Relaxed structures from a DFT study of Be on Ga's site at the Ga core of the Lomer edge dislocation in GaAs (F-43m)

They can include metastable forms and reference structures, such as a clean host or a free molecule. Learned potentials proposed many of the starting structures, and made any amorphous part.

The defect in the dipole's cell (As280BeGa279, charge -1), relaxed in r2SCAN:
560
Lattice="19.9079 -20.1493 -2.0116 19.9108 20.1493 1.9971 0 0 16.0337" pbc="T T T"
Ga 19.949 -17.999 -0.009
As 22.046 -16.562 -0.011
As 18.088 -16.491 -0.006
Ga 24.438 -12.284 -0.011
Ga 20.453 -12.238 -0.008
Ga 16.551 -12.144 -0.007
Ga 12.634 -11.987 -0.005
As 26.512 -10.891 -0.012
As 18.535 -10.751 -0.008
As 22.464 -10.805 -0.008
As 10.616 -10.68 -0.003
As 14.64 -10.682 -0.004
Ga 8.644 -6.673 -0.01
Ga 12.604 -6.681 -0.004
Ga 16.504 -6.559 -0.011
Ga 20.381 -6.475 -0.008
Ga 24.395 -6.464 -0.01
Ga 28.487 -6.392 -0.011
Ga 32.562 -6.393 -0.012
As 10.628 -5.351 -0.015
As 6.721 -5.241 0.013
As 14.502 -5.222 -0.006
As 18.363 -5.038 -0.006
As 22.328 -5.026 -0.01
As 26.371 -4.978 -0.008
As 34.679 -4.979 -0.015
As 30.525 -4.875 -0.012
Ga 9.431 -1.184 0.042
Ga 11.864 -1.236 -0.028
Ga 5.543 -0.818 0.007
Ga 15.697 -0.826 -0.004
Ga 1.533 -0.738 0.001
Ga 19.7 -0.739 -0.008
Ga 23.739 -0.697 -0.006
Ga 37.314 -0.697 -0.016
Ga 27.795 -0.627 -0.011
Ga 33.255 -0.627 -0.012
As 19.552 -19.4 1.994
Ga 18.308 -15.082 1.998
Ga 22.261 -15.138 1.994
As 20.34 -13.658 1.997
As 24.348 -13.738 1.993
As 16.479 -13.519 1.997
Ga 18.536 -9.356 1.995
Ga 22.469 -9.36 1.996
Ga 26.507 -9.401 1.992
Ga 10.617 -9.337 2
Ga 14.631 -9.334 1.998
As 8.613 -8.012 1.998
As 12.625 -8.019 2
As 16.579 -7.928 1.995
As 20.478 -7.899 1.996
As 24.475 -7.926 1.994
As 28.508 -7.889 1.993
Ga 10.625 -4.027 1.999
Ga 6.841 -3.856 2.003
Ga 14.395 -3.862 1.999
Ga 18.174 -3.625 1.998
Ga 22.142 -3.593 1.995
Ga 26.237 -3.518 1.996
Ga 34.812 -3.518 1.989
Ga 30.525 -3.372 1.992
As 8.798 -2.514 2.001
As 12.446 -2.511 1.989
As 5.115 -2.213 2.005
As 16.12 -2.217 2
As 20.056 -2.144 1.996
As 24.067 -2.118 1.998
As 36.984 -2.117 1.987
As 28.223 -2.013 1.993
As 32.827 -2.013 1.992
Ga 8.193 1.925 2.011
Ga 13.051 1.912 2.004
Ga 4.058 2.107 2.006
Ga 17.18 2.101 1.997
Ga 21.195 2.147 1.998
Ga 25.108 2.213 1.994
Ga 35.946 2.214 1.991
Ga 28.791 2.67 1.996
Ga 32.261 2.669 1.989
As 10.619 3.109 2.001
As 6.246 3.472 2.003
As 14.99 3.466 1.998
As 19.098 3.584 1.999
As 23.056 3.657 1.996
As 26.767 3.928 1.996
As 34.285 3.927 1.99
As 30.526 4.269 1.993
Ga 8.603 7.722 2.002
Ga 12.631 7.718 2.001
Ga 16.703 7.856 1.998
Ga 20.688 7.906 1.996
Ga 24.591 8.004 1.998
Ga 28.511 8.162 1.994
As 10.618 9.239 2
As 14.63 9.254 2.001
As 18.676 9.339 1.996
As 22.605 9.394 1.997
As 26.502 9.466 1.998
Ga 24.628 13.575 1.998
Ga 16.744 13.682 1.998
Ga 20.757 13.67 1.998
As 18.812 15.122 1.999
As 22.777 15.107 1.999
Ga 19.95 -17.999 3.998
As 22.046 -16.562 3.997
As 18.088 -16.491 4.002
Ga 24.438 -12.285 3.997
Ga 20.452 -12.237 4.001
Ga 16.549 -12.142 4.001
Ga 12.633 -11.984 4.003
As 26.511 -10.891 3.996
As 22.464 -10.805 4.001
As 10.616 -10.678 4.004
As 14.639 -10.678 4.003
As 18.534 -10.749 4
Ga 8.637 -6.673 4.005
Ga 12.603 -6.676 4.003
Ga 16.506 -6.562 4.002
Ga 20.382 -6.475 4
Ga 24.396 -6.464 3.999
Ga 28.488 -6.391 3.997
Ga 32.563 -6.393 3.996
As 10.621 -5.36 4.004
As 6.73 -5.223 4.005
As 14.507 -5.224 4.002
As 18.364 -5.039 4.002
As 22.329 -5.026 3.999
As 26.372 -4.978 4.001
As 34.679 -4.978 3.993
As 30.526 -4.875 3.997
Ga 9.406 -1.234 4.005
Ga 11.841 -1.236 4.004
Ga 5.552 -0.813 4.005
Ga 15.689 -0.822 4.003
Ga 1.535 -0.737 4.008
Ga 19.7 -0.74 4
Ga 23.739 -0.698 4.002
Ga 37.314 -0.696 3.992
Ga 27.796 -0.628 3.997
Ga 33.255 -0.627 3.997
As 7.755 0.53 4.005
As 13.488 0.528 4.003
As 3.678 0.701 4.008
As 17.558 0.698 4
As 21.591 0.747 4.002
As 25.612 0.838 3.998
As 35.443 0.839 3.996
As 29.281 1.333 4
As 31.77 1.332 3.994
Ga 10.617 4.639 4.004
Ga 6.408 4.919 4.006
Ga 14.827 4.911 4.003
Ga 18.882 5.006 4.003
Ga 22.836 5.065 4
Ga 26.678 5.299 4
Ga 34.376 5.298 3.995
Ga 30.527 5.567 3.997
As 8.585 6.214 4.005
As 12.65 6.211 4.004
As 16.794 6.406 4.004
As 20.802 6.488 4
As 24.664 6.631 4.002
As 28.517 6.831 3.998
As 32.537 6.831 3.997
Ga 10.617 10.747 4.004
Ga 14.634 10.744 4.005
Ga 18.67 10.784 4.001
Ga 22.602 10.787 4.002
Ga 26.518 10.818 3.997
As 16.666 12.22 4.003
As 20.662 12.247 4.002
As 24.561 12.212 4.003
As 12.635 12.259 4.004
Ga 22.97 16.525 4.001
Ga 19 16.555 4.002
As 21.088 18.006 4.002
As 19.552 -19.4 6.002
Ga 18.308 -15.083 6.005
Ga 22.261 -15.137 6.001
As 20.34 -13.658 6.005
As 24.349 -13.739 6.001
As 16.479 -13.519 6.004
Ga 18.536 -9.356 6.006
Ga 22.469 -9.36 6.005
Ga 26.507 -9.401 6
Ga 10.618 -9.337 6.008
Ga 14.632 -9.334 6.007
As 8.613 -8.012 6.012
As 12.625 -8.019 6.006
As 16.579 -7.929 6.009
As 20.478 -7.899 6.005
As 24.475 -7.926 6.003
As 28.508 -7.889 6.001
Ga 10.625 -4.027 6.01
Ga 6.84 -3.856 6.006
Ga 14.396 -3.863 6.006
Ga 18.174 -3.625 6.005
Ga 22.142 -3.593 6.003
Ga 26.238 -3.518 6.004
Ga 34.812 -3.518 5.997
Ga 30.525 -3.372 6.001
As 8.797 -2.514 6.008
As 12.447 -2.512 6.019
As 5.115 -2.213 6.006
As 16.12 -2.217 6.005
As 20.056 -2.144 6.005
As 24.067 -2.118 6.006
As 36.984 -2.117 5.995
As 28.223 -2.013 6.001
As 32.827 -2.013 6.001
Ga 8.193 1.926 5.998
Ga 13.051 1.913 6.003
Ga 4.058 2.107 6.009
Ga 17.179 2.1 6.004
Ga 21.194 2.147 6.007
Ga 25.108 2.213 6.003
Ga 35.946 2.214 6
Ga 28.79 2.669 6.005
Ga 32.261 2.669 5.998
As 10.618 3.108 6.007
As 6.246 3.472 6.009
As 14.99 3.467 6.006
As 19.097 3.583 6.008
As 23.055 3.656 6.004
As 26.768 3.928 6.004
As 34.285 3.927 5.999
As 30.526 4.268 6.001
Ga 8.603 7.722 6.007
Ga 12.631 7.718 6.007
Ga 16.703 7.856 6.01
Ga 20.688 7.906 6.005
Ga 24.596 8.009 6.005
Ga 28.511 8.164 6.002
As 10.618 9.239 6.008
As 14.631 9.254 6.009
As 18.676 9.338 6.006
As 22.606 9.394 6.005
As 26.508 9.474 6.003
Ga 24.64 13.589 6.003
Ga 16.746 13.682 6.007
Ga 20.76 13.673 6.005
As 18.814 15.122 6.006
As 22.78 15.111 6.004
Ga 19.951 -17.999 8.005
As 22.049 -16.562 8.005
As 18.089 -16.491 8.01
Ga 24.438 -12.285 8.006
Ga 20.453 -12.238 8.009
Ga 16.551 -12.145 8.008
Ga 12.634 -11.986 8.011
As 26.512 -10.891 8.004
As 18.535 -10.752 8.009
As 22.465 -10.806 8.009
As 10.616 -10.68 8.011
As 14.641 -10.683 8.009
Ga 8.644 -6.673 8.019
Ga 12.605 -6.681 8.011
Ga 16.504 -6.559 8.015
Ga 20.381 -6.474 8.009
Ga 24.395 -6.464 8.007
Ga 28.487 -6.392 8.006
Ga 32.562 -6.393 8.004
As 10.628 -5.352 8.023
As 6.721 -5.24 7.997
As 14.503 -5.222 8.012
As 18.363 -5.038 8.01
As 22.328 -5.026 8.008
As 26.371 -4.978 8.009
As 34.679 -4.979 8.001
As 30.525 -4.875 8.005
Ga 9.431 -1.183 7.965
Ga 11.866 -1.236 8.034
Ga 5.544 -0.819 8.004
Ga 15.697 -0.827 8.01
Ga 1.533 -0.738 8.015
Ga 19.7 -0.739 8.009
Ga 23.739 -0.698 8.01
Ga 37.314 -0.697 8
Ga 27.796 -0.628 8.006
Ga 33.255 -0.627 8.005
As 7.746 0.536 8.003
As 13.501 0.53 8.005
As 3.678 0.701 8.014
As 17.559 0.699 8.009
As 21.592 0.748 8.011
As 25.612 0.838 8.007
As 35.443 0.839 8.004
As 29.28 1.333 8.009
As 31.77 1.332 8.002
Ga 10.618 4.645 8.005
Ga 6.41 4.919 8.011
Ga 14.823 4.903 8.015
Ga 18.88 5.005 8.012
Ga 22.835 5.065 8.007
Ga 26.677 5.299 8.008
Ga 34.376 5.298 8.002
Ga 30.527 5.566 8.005
As 8.585 6.216 8.011
As 12.65 6.212 8.011
As 16.79 6.401 8.015
As 20.8 6.487 8.009
As 24.663 6.63 8.007
As 28.517 6.831 8.006
As 32.537 6.831 8.004
Ga 10.617 10.747 8.012
Ga 14.634 10.744 8.013
Ga 18.671 10.785 8.009
Ga 22.603 10.788 8.008
Ga 26.518 10.818 8.009
As 16.666 12.22 8.01
As 20.663 12.247 8.008
As 24.561 12.213 8.003
As 12.635 12.259 8.012
Ga 22.97 16.525 8.007
Ga 19 16.555 8.01
As 21.088 18.006 8.009
As 8.801 -2.579 9.92
As 19.549 -19.398 10.011
Ga 18.309 -15.083 10.014
Ga 22.263 -15.139 10.01
As 20.342 -13.659 10.013
As 24.35 -13.74 10.01
As 16.48 -13.52 10.013
Ga 18.538 -9.358 10.014
Ga 22.469 -9.36 10.013
Ga 26.507 -9.401 10.009
Ga 10.619 -9.342 10.017
Ga 14.636 -9.341 10.013
As 8.604 -8.03 10.011
As 12.629 -8.027 10.012
As 16.58 -7.932 10.016
As 20.478 -7.899 10.013
As 24.475 -7.926 10.011
As 28.508 -7.889 10.009
Ga 6.799 -3.9 10.006
Ga 14.373 -3.853 10.008
Ga 18.166 -3.626 10.013
Ga 22.139 -3.593 10.012
Ga 26.236 -3.518 10.013
Ga 34.811 -3.518 10.006
Ga 30.524 -3.372 10.009
As 5.109 -2.22 10.008
As 16.11 -2.217 10.017
As 20.05 -2.145 10.013
As 24.064 -2.118 10.015
As 36.984 -2.117 10.004
As 28.221 -2.013 10.01
As 32.826 -2.013 10.009
Ga 8.222 1.947 9.97
Ga 13.056 1.88 10.019
Ga 4.064 2.109 10.011
Ga 17.174 2.1 10.013
Ga 21.192 2.147 10.015
Ga 25.107 2.213 10.011
Ga 35.947 2.214 10.008
Ga 28.79 2.67 10.013
Ga 32.261 2.669 10.006
As 10.626 3.116 10.011
As 6.255 3.473 10.017
As 14.979 3.457 10.022
As 19.094 3.582 10.016
As 23.054 3.657 10.012
As 26.767 3.928 10.012
As 34.285 3.927 10.007
As 30.526 4.268 10.009
Ga 8.604 7.723 10.015
Ga 12.63 7.718 10.016
Ga 16.703 7.857 10.016
Ga 20.687 7.907 10.012
Ga 24.591 8.004 10.011
Ga 28.511 8.162 10.01
As 10.617 9.239 10.016
As 14.629 9.253 10.018
As 18.676 9.339 10.013
As 22.605 9.395 10.012
As 26.502 9.465 10.007
Ga 24.628 13.575 10.008
Ga 16.744 13.682 10.015
Ga 20.757 13.67 10.012
As 18.812 15.122 10.014
As 22.777 15.107 10.008
Ga 10.662 -4.062 10.06
As 12.419 -2.474 10.089
Ga 19.951 -17.999 12.016
As 22.05 -16.562 12.014
As 18.089 -16.491 12.018
Ga 24.438 -12.285 12.014
Ga 20.454 -12.239 12.017
Ga 16.551 -12.145 12.018
Ga 12.635 -11.987 12.02
As 26.512 -10.891 12.013
As 18.536 -10.752 12.017
As 22.464 -10.806 12.017
As 10.616 -10.682 12.021
As 14.641 -10.682 12.019
Ga 8.614 -6.709 12.022
Ga 12.627 -6.696 12.02
Ga 16.503 -6.559 12.019
Ga 20.38 -6.474 12.017
Ga 24.395 -6.464 12.015
Ga 28.487 -6.392 12.014
Ga 32.562 -6.393 12.013
As 10.612 -5.42 12.021
As 6.72 -5.24 12.023
As 14.505 -5.214 12.02
As 18.361 -5.037 12.018
As 22.327 -5.026 12.016
As 26.37 -4.978 12.018
As 34.678 -4.979 12.01
As 30.524 -4.875 12.014
Ga 8.774 -1.49 12.02
Be 12.513 -1.479 12.021
Ga 5.486 -0.837 12.022
Ga 15.682 -0.816 12.02
Ga 1.523 -0.744 12.025
Ga 19.696 -0.741 12.017
Ga 23.736 -0.698 12.019
Ga 37.312 -0.697 12.008
Ga 27.794 -0.627 12.014
Ga 33.255 -0.627 12.013
As 13.409 0.475 12.021
As 7.726 0.617 12.022
As 3.66 0.716 12.024
As 17.553 0.698 12.018
As 21.587 0.747 12.019
As 25.61 0.838 12.015
As 35.442 0.84 12.012
As 29.28 1.333 12.017
As 31.77 1.332 12.011
Ga 10.612 4.643 12.021
Ga 6.413 4.92 12.022
Ga 14.824 4.909 12.019
Ga 18.88 5.005 12.02
Ga 22.834 5.065 12.016
Ga 26.677 5.298 12.016
Ga 34.376 5.298 12.011
Ga 30.527 5.566 12.014
As 8.586 6.218 12.021
As 12.648 6.211 12.02
As 16.791 6.404 12.021
As 20.8 6.487 12.016
As 24.662 6.63 12.016
As 28.516 6.83 12.014
As 32.537 6.831 12.012
Ga 10.617 10.747 12.021
Ga 14.633 10.744 12.021
Ga 18.669 10.784 12.017
Ga 22.6 10.785 12.017
Ga 26.508 10.805 12.012
As 16.664 12.22 12.019
As 20.66 12.246 12.017
As 24.558 12.21 12.014
As 12.634 12.259 12.021
Ga 22.96 16.515 12.014
Ga 18.997 16.552 12.019
As 21.086 18.004 12.016
As 19.552 -19.399 14.02
Ga 18.308 -15.083 14.023
Ga 22.262 -15.138 14.02
As 20.341 -13.658 14.022
As 24.349 -13.739 14.018
As 16.479 -13.519 14.022
Ga 18.537 -9.358 14.021
Ga 22.469 -9.36 14.021
Ga 26.507 -9.401 14.018
Ga 10.619 -9.343 14.025
Ga 14.635 -9.341 14.025
As 8.604 -8.03 14.032
As 12.629 -8.026 14.028
As 16.58 -7.932 14.021
As 20.478 -7.899 14.021
As 24.475 -7.926 14.02
As 28.508 -7.889 14.018
Ga 10.663 -4.062 13.981
Ga 6.799 -3.9 14.039
Ga 14.372 -3.853 14.031
Ga 18.166 -3.626 14.023
Ga 22.139 -3.593 14.02
Ga 26.236 -3.518 14.021
Ga 34.811 -3.518 14.014
Ga 30.524 -3.372 14.018
As 12.418 -2.473 13.951
As 5.109 -2.219 14.036
As 16.11 -2.217 14.023
As 20.05 -2.145 14.021
As 24.064 -2.118 14.023
As 36.984 -2.117 14.013
As 28.221 -2.012 14.018
As 32.827 -2.013 14.018
Ga 13.055 1.881 14.021
Ga 4.064 2.109 14.037
Ga 17.174 2.1 14.022
Ga 21.192 2.147 14.023
Ga 25.107 2.213 14.019
Ga 35.947 2.214 14.017
Ga 28.79 2.67 14.021
Ga 32.261 2.669 14.015
As 10.626 3.117 14.031
As 6.255 3.473 14.028
As 14.979 3.458 14.017
As 19.094 3.582 14.024
As 23.054 3.656 14.02
As 26.767 3.928 14.02
As 34.285 3.927 14.015
As 30.526 4.268 14.018
Ga 8.604 7.723 14.027
Ga 12.629 7.718 14.025
Ga 16.703 7.857 14.024
Ga 20.687 7.906 14.021
Ga 24.591 8.004 14.021
Ga 28.51 8.161 14.019
As 10.617 9.239 14.025
As 14.629 9.253 14.026
As 18.676 9.339 14.021
As 22.604 9.394 14.021
As 26.502 9.466 14.02
Ga 24.624 13.574 14.02
Ga 16.743 13.681 14.023
Ga 20.754 13.668 14.022
As 18.811 15.121 14.023
As 22.774 15.106 14.02
As 8.802 -2.579 14.12
Ga 8.222 1.947 14.074
As 7.746 0.536 16.04
As 13.5 0.53 16.035
As 3.678 0.702 16.035
As 17.56 0.699 16.026
As 21.592 0.748 16.028
As 25.612 0.838 16.023
As 35.443 0.84 16.021
As 29.28 1.333 16.025
As 31.77 1.332 16.019
Ga 10.618 4.645 16.037
Ga 6.41 4.919 16.034
Ga 14.823 4.903 16.024
Ga 18.88 5.005 16.028
Ga 22.834 5.064 16.025
Ga 26.677 5.298 16.025
Ga 34.376 5.298 16.02
Ga 30.527 5.566 16.022
As 8.585 6.216 16.032
As 12.65 6.212 16.029
As 16.79 6.401 16.027
As 20.8 6.487 16.025
As 24.662 6.63 16.026
As 28.516 6.83 16.023
As 32.537 6.831 16.022
Ga 10.617 10.747 16.03
Ga 14.633 10.744 16.03
Ga 18.669 10.784 16.026
Ga 22.6 10.785 16.026
Ga 26.508 10.805 16.027
As 16.665 12.22 16.028
As 20.661 12.246 16.027
As 24.558 12.21 16.026
As 12.634 12.259 16.029
Ga 22.96 16.514 16.027
Ga 18.997 16.552 16.028
As 21.086 18.004 16.028
